DFT results

According to DD-RSH-CAM, As on Ga's site in GaAl7N8 (space group Cm) (an ordered alloy) has a transition level above valence band (+2/0) of 3.90 eV, a transition level below conduction band (+2/0) of 2.09 eV, a transition level above valence band (0/-2) of 5.14 eV and a transition level below conduction band (0/-2) of 0.85 eV.
At the DD-RSH-CAM level, Zn at the Be position (ZnBe) in wurtzite BeO (remark: not converged with the cell's size; a charge may not be stable; the host's gap may be too wide) shows a transition level above valence band (+2/+1) of 0.27 eV and a transition level below conduction band (+2/+1) of 11.40 eV.